hexagonal MnAl$_{2}$Si (space group P6$_{3}$/mmc) / DFT-PBEsol / bulk modulus B 149 GPa
orthorhombic Sc$_{2}$TaAsO$_{8}$ (space group Cmmm) / DFT-PBEsol / bulk modulus B 200 GPa
orthorhombic ZrMoS$_{4}$ (space group Pmmn) / GFN1-xTB (tight binding) (remark: doubtful: it relaxed to a cell whose proportions differ from the given one's by over 8%) / bulk modulus B 52 GPa
orthorhombic Li$_{2}$AcBSe$_{2}$S$_{2}$ (space group Fmm2) / PET-OMat-S+D3(BJ) (machine-learned potential) / bulk modulus B 63 GPa
tetragonal SrLaGa$_{4}$ (space group I$\bar{4}$m2) / DFT-PBEsol / bulk modulus B 61 GPa
tetragonal ordered Ga$_{0.2}$Al$_{0.8}$As (space group I$\bar{4}$) / MACE-MPA-0 (machine-learned potential) / bulk modulus B 81 GPa
rhombohedral BaCaSe$_{2}$O$_{6}$ (space group R$\bar{3}$) / DFT-PBEsol / bulk modulus B 54 GPa
CaZnGa3 (space group I-4m2) / PET-MAD-S 1.6 (machine-learned potential) / bulk modulus B 59 GPa
KLaTe2 (space group R3m) / DFT-PBEsol / bulk modulus B 26 GPa
rhombohedral Na$_{7}$TaO$_{6}$ (space group R3) / MACE-MPA-0+D3(BJ) (machine-learned potential) / bulk modulus B 70 GPa
Pd2PtAl (space group P4/mmm) / DFT-HSE06 / bulk modulus B 194 GPa
VRhGe (space group F-43m) / PET-OMat-S (machine-learned potential) / bulk modulus B 167 GPa